Computed values

ThCdNAs (R-3m), +1.5% uniaxial strain along [11-20] | revPBE0+SOC | calculated band gap: 1.62 eV
AgCuSn (Amm2) | LDA (remark: doubtful: it includes the strain energy of another functional's geometry) | energy of formation: 0.20 eV per atom
MgCuP (P-62m) | PBEsol | energy of formation: -0.46 eV per atom
Mg3STe2 (P-3m1), +2% biaxial strain in the (10-10) plane, other dimensions held | PET-OMAD-S+D3(BJ) (machine-learned potential) | lowest optical phonon at the zone centre (negative if imaginary): 71.94 cm⁻¹
Ag6AsPS8 (Pm) | HSE06 | mean distance from P to its 4 nearest neighbours: 2.058 Å | mean distance from As to its 4 nearest neighbours: 2.184 Å
L12 TiPt3 (Pm-3m), -1% uniaxial strain along [111] | HSE06 (remark: without LO-TO splitting) | top optical phonon: 179 cm⁻¹
Zn2SnGeP4 (I-4), +3.6% shear strain between [100] and [001] | r2SCAN+D3(BJ) | energy relative to the unstrained cell: 5.438 meV/atom | shear stress: 2.315 GPa
NbRu7 (Fmm2) | TM | density of states within about 0.2 eV of the Fermi level: 0.881 states/eV per atom